First-principles data

* AcRh (Cmcm): r2SCAN elongation ratio of the Wulff shape 1.04, Wulff shape flatness 1.4, largest {hkl} Wulff area fraction 46 %, mean surface energy of the equilibrium morphology 0.82 J/m2, formation energy of a 5-nanometer particle -0.515 eV atom⁻¹, Wulff crystal sphericity 0.89
* LaLuO2 (R-3m): r2SCAN elongation ratio of the Wulff shape 1, Wulff shape flatness 1, mean surface energy of the equilibrium morphology 1.10 J/m2, formation energy of a 5-nanometer particle -2.985 eV atom⁻¹, Wulff crystal sphericity 0.91
* Cs3Hf12N16 (P321): r2SCAN+rVV10 (remark: with most of the surface rearranged) elongation ratio of the Wulff shape 1, Wulff shape flatness 4.85, largest {hkl} Wulff area fraction 64 %, mean surface energy of the equilibrium morphology 0.67 J/m2, formation energy of a 5-nanometer particle -1.613 eV atom⁻¹, Wulff crystal sphericity 0.58
* β-PbO2: r2SCAN elongation ratio of the Wulff shape 1.16, Wulff shape flatness 1, largest {hkl} Wulff area fraction 40 %, mean surface energy of the equilibrium morphology 0.92 J/m2, formation energy of a 5-nanometer particle -0.860 eV atom⁻¹, Wulff crystal sphericity 0.93
* Hf5CN4 (R-3m): r2SCAN elongation ratio of the Wulff shape 1, Wulff shape flatness 1.02, mean surface energy of the equilibrium morphology 1.74 J/m2, formation energy of a 5-nanometer particle -1.563 eV atom⁻¹, Wulff crystal sphericity 0.82
* Cd3BeTe4 (P-43m): r2SCAN+rVV10 elongation ratio of the Wulff shape 1, Wulff shape flatness 1, largest {hkl} Wulff area fraction 98 %, mean surface energy of the equilibrium morphology 0.39 J/m2, formation energy of a 5-nanometer particle -0.373 eV atom⁻¹, Wulff crystal sphericity 0.91
* ordered Sc1.5In0.5N (P63/mmc): r2SCAN+rVV10 elongation ratio of the Wulff shape 1.27, Wulff shape flatness 1, largest {hkl} Wulff area fraction 41 %, mean surface energy of the equilibrium morphology 1.72 J/m2, formation energy of a 5-nanometer particle -1.482 eV atom⁻¹, Wulff crystal sphericity 0.93
* CsPaO3 (P63/mmc): r2SCAN elongation ratio of the Wulff shape 1.34, Wulff shape flatness 1, largest {hkl} Wulff area fraction 56 %, mean surface energy of the equilibrium morphology 0.78 J/m2, formation energy of a 5-nanometer particle -3.162 eV atom⁻¹, Wulff crystal sphericity 0.93
* ordered Cs0.5Na0.5Sr3Nb8O16 (Pm): r2SCAN (remark: with most of the surface rearranged) elongation ratio of the Wulff shape 1.03, Wulff shape flatness 2.62, largest {hkl} Wulff area fraction 58 %, mean surface energy of the equilibrium morphology 0.91 J/m2, formation energy of a 5-nanometer particle -2.674 eV atom⁻¹, Wulff crystal sphericity 0.75
* KNaMgSnSe4 (C2/c): r2SCAN+rVV10 elongation ratio of the Wulff shape 1.13, Wulff shape flatness 1.4, largest {hkl} Wulff area fraction 28 %, mean surface energy of the equilibrium morphology 0.36 J/m2, formation energy of a 5-nanometer particle -0.997 eV atom⁻¹, Wulff crystal sphericity 0.90
* Sc3TaN4 (Cmmm): r2SCAN elongation ratio of the Wulff shape 1.04, Wulff shape flatness 1.01, mean surface energy of the equilibrium morphology 1.50 J/m2, formation energy of a 5-nanometer particle -1.843 eV atom⁻¹, Wulff crystal sphericity 0.81
* CsNi25Sn5Te10 (P4/mmm): r2SCAN+rVV10 elongation ratio of the Wulff shape 1, largest {hkl} Wulff area fraction 72 %, mean surface energy of the equilibrium morphology 0.53 J/m2
* Bi4O7 (P-1): r2SCAN elongation ratio of the Wulff shape 1.03, Wulff shape flatness 1.21, mean surface energy of the equilibrium morphology 0.56 J/m2, formation energy of a 5-nanometer particle -1.125 eV atom⁻¹, Wulff crystal sphericity 0.91
* La5Cu3GaSi4BrF (R-3m): r2SCAN+rVV10 elongation ratio of the Wulff shape 1, Wulff shape flatness 9.5, largest {hkl} Wulff area fraction 84 %, mean surface energy of the equilibrium morphology 0.29 J/m2, Wulff crystal sphericity 0.45
* Sc2GeO5 (C2/c): r2SCAN elongation ratio of the Wulff shape 1.07, Wulff shape flatness 1.09, largest {hkl} Wulff area fraction 30 %, mean surface energy of the equilibrium morphology 1.21 J/m2, formation energy of a 5-nanometer particle -2.994 eV atom⁻¹, Wulff crystal sphericity 0.92
* paraguanajuatite (Bi2Se3): r2SCAN+rVV10 elongation ratio of the Wulff shape 1, Wulff shape flatness 2.92, largest {hkl} Wulff area fraction 55 %, mean surface energy of the equilibrium morphology 0.29 J/m2, formation energy of a 5-nanometer particle -0.355 eV atom⁻¹, Wulff crystal sphericity 0.77